First-principles data

fluorite-type AuIn₂, -1% biaxial strain in the (001) plane
functional: PBEsol
intrinsic resistivity at 300 K: 7.4 uOhm cm
experiment: unstrained AuIn2 (Fm-3m): resistivity = 6.3 μΩ cm (273 K)